According to HSE06, Zn2GeSiSb3As [#1] has a harmonic average of the effective mass of holes over crystal directions of 0.120 m_e and an E_mix (ref. Zn2GeSiAs4 and Zn2GeSiSb4, both I-4) of 14.15 meV atom⁻¹.
At the PET-OMAD-S (machine-learned potential) level, CsBiTe2 [R-3m] shows a modulus of rigidity (Hill average) of 11.74 GPa, an aggregate Young's modulus Y (VRH) of 30.07 GPa, an elastic modulus C11 of 36.73 GPa, an elastic modulus C12 of 9.68 GPa, an elastic modulus C13 of 18.81 GPa and an elastic modulus C33 of 41.00 GPa.
According to r²SCAN+SOC, ScLa2Ge2 [#71] has a DOS within ~0.2 eV of E_F of 0.863 states/eV per atom.
At the PET-OMAD-S+D3(BJ) (machine-learned potential) level, c-In2O3 ((001) plane strained biaxially by -1.2%) shows a total energy per atom referenced to zero strain of 2.846 meV atom⁻¹ and an average of the two in-plane principal stresses (tension taken as positive) of -2.949 GPa.